{"compound": "trigonal VWZn", "space_group": "P3m1, No. 156", "method": "LDA", "formation energy [eV/atom]": 0.08}
{"compound": "triclinic C10H10AuN2Te8", "space_group": "P-1, No. 2", "method": "rVV10", "remark": "without LO-TO splitting", "highest Γ-point phonon frequency [cm-1]": 3030}
{"compound": "scheelite-type yttrium orthovanadate", "system": "biaxially strained by -1.2% in the (100) plane", "experiment": "unstrained YVO4 (I41/amd): band gap = 3.7 eV (host lattice of activated phosphor)", "method": "HSE06", "calculated direct gap Eg,dir [eV]": 4.449, "strain-induced change in total energy [meV atom⁻¹]": 2.643, "average in-plane stress (σxx + σyy)/2 (tensile > 0) [GPa]": -2.816}
{"compound": "monoclinic Co2NiRhW2", "space_group": "C2, No. 5", "system": "biaxially strained by +0.8% in the (001) plane", "method": "r2SCAN", "cell parameter a [Å]": 4.519, "b-axis length [Å]": 7.987, "c-axis lattice parameter [Å]": 4.458, "density [g/cm³]": 14.02, "average nearest-neighbour interatomic distance [Å]": 2.577, "shortest Co–X distance (X in the first shell) [Å]": 2.562}